{"formula": "reaction Al(CH3)3* → Al(CH3)2* + CH3* on Al/Sc-terminated Al3Sc(111) precovered with 2.5 (MeCp) per nm²", "case": "simulation cell of 2.03 nm² in the surface plane", "xc": "optB88-vdW//rev-vdW-DF2", "remark": "the same calculation in rev-vdW-DF2 missed its lab check on clean surfaces' barriers; the surface itself rearranges; the layer rearranges into a higher form than its reference, and a lower one may exist; may include a further rebuilding of the surface; any barrier to entering the layer is left out", "apparent activation energy relative to the gas-phase reactant [eV]": -0.24}
{"formula": "MoH2Cp2* → MoH2(Cp)* + (Cp)* on Mo(321) precovered with 10.8 H per nm²", "case": "simulation cell of 1.67 nm² in the surface plane", "xc": "optB88-vdW//rev-vdW-DF2", "remark": "the same calculation in rev-vdW-DF2 missed its lab check on clean surfaces' barriers", "apparent activation energy relative to the gas-phase reactant [eV]": -2.66, "ΔE_a,app (covered − clean), with gas-phase reference states [eV]": 1.68}
{"formula": "SiH2Cl2(ads) → SiHCl2(ads) + H(ads) on WSi2(112) (tetragonal, Si termination, O precoverage 12.9 nm⁻²)", "case": "simulation cell of 1.24 nm² in the surface plane", "xc": "RPBE//rev-vdW-DF2", "remark": "the barrier may be too high, as the path starts above the reactants' lowest state; the surface itself rearranges; the layer rearranges into a higher form than its reference, and a lower one may exist; may include a further rebuilding of the surface", "apparent activation energy relative to the gas-phase reactant [eV]": 2.42, "ΔE_a,app (covered − clean), with gas-phase reference states [eV]": 1.93}
{"formula": "dissociation of adsorbed HCOOH into adsorbed HCOO and H on CO-precovered Ir(111) (3.9 CO per nm²)", "case": "simulation cell of 1.03 nm² in the surface plane", "xc": "r2SCAN+rVV10//rev-vdW-DF2", "remark": "the same calculation in rev-vdW-DF2 missed its lab check on clean surfaces' barriers; any barrier to entering the layer is left out", "apparent activation energy relative to the gas-phase reactant [eV]": -0.44}
{"formula": "surface reaction SiCl4* → SiCl3* + Cl* on the (110) face of CsCl-type RuSi with mixed Ru–Si termination and 6.2 preadsorbed CO per nm²", "case": "simulation cell of 0.97 nm² in the surface plane", "xc": "RPBE//rev-vdW-DF2", "remark": "DFT didn't follow the whole path", "apparent activation energy relative to the gas-phase reactant [eV]": 2.54}
{"formula": "reaction HN(CH3)2* → N(CH3)2* + H* on Al-terminated γ-TiAl(110) precovered with 8.8 C per nm²", "case": "simulation cell of 1.37 nm² in the surface plane", "xc": "RPBE//rev-vdW-DF2", "remark": "the layer has a lower arrangement that the search missed; the surface itself rearranges; counts from the reactant's rearranged layer; may include a further rebuilding of the surface; the layer is metastable; any barrier to entering the layer is left out", "apparent activation energy relative to the gas-phase reactant [eV]": -0.50}
{"formula": "dissociation of adsorbed HCOOH into adsorbed HCOO and H on Ru(0001) with 1.3 preadsorbed Cp ligands per nm²", "case": "simulation cell of 1.59 nm² in the surface plane", "xc": "optB88-vdW//rev-vdW-DF2", "remark": "the same calculation in rev-vdW-DF2 missed its lab check on clean surfaces' barriers; any barrier to entering the layer is left out", "apparent activation energy relative to the gas-phase reactant [eV]": -0.68}
{"formula": "the reaction SiCl3F* → SiCl3* + F* on Ni/Si-terminated NiSi(010) (axes b < a < c)", "xc": "RPBE//rev-vdW-DF2", "remark": "only an estimate, as no saddle converged", "apparent activation energy relative to the gas-phase reactant [eV]": 1.01}
{"formula": "the reaction Ni(Me-amd)2* → Ni(Me-amd)* + Me-amd* on Al/Ni-terminated NiAl(110) precovered with 7.3 CH3 per nm²", "case": "1.64 nm² cell, Me-amd: N,N'-dimethylacetamidinate", "xc": "rev-vdW-DF2", "remark": "this method missed its lab check on clean surfaces' barriers; any barrier to entering the layer is left out", "apparent activation energy relative to the gas-phase reactant [eV]": -0.68}
{"formula": "the reaction SiH3N(CH3)2* → SiH2N(CH3)2* + H* on Si-terminated MnP-type RhSi(011) (axes b < a < c) precovered with 20.2 Rh per nm²", "case": "1.58 nm² cell", "xc": "RPBE//rev-vdW-DF2", "remark": "the path may rise further; only an estimate, as no saddle converged; a reactant or product has no intact minimum", "apparent activation energy relative to the gas-phase reactant [eV]": 0.23}
{"formula": "splitting of adsorbed SiHCl3 into adsorbed SiHCl2 and one chlorine adatom on Si-terminated NbSi2(10-12) with silicon predeposited at an areal density of 13.7 atoms/nm²", "case": "simulation cell of 1.53 nm² in the surface plane", "xc": "RPBE//rev-vdW-DF2", "remark": "the layer has a lower arrangement that the search missed", "apparent activation energy relative to the gas-phase reactant [eV]": 1.39}
{"formula": "reaction Co(iPr-amd)2* → Co(CH3CH(CH3)NC(CH3)NC(CH3)CH3)(iPr-amd)* + H* on Co/Si-terminated CoSi(100) precovered with 2.6 CH3 per nm²", "case": "1.56 nm² cell, iPr-amd: N,N'-diisopropylacetamidinate", "xc": "r2SCAN+rVV10//rev-vdW-DF2", "remark": "the same calculation in rev-vdW-DF2 missed its lab check on clean surfaces' barriers; the barrier may be far too high, as the path may not begin at the reactant's lowest pose; the energy of spin polarization is rev-vdW-DF2's; the slab's lower magnetic state isn't used; may be bound too weakly, as this method favours another spin", "apparent activation energy relative to the gas-phase reactant [eV]": -1.59}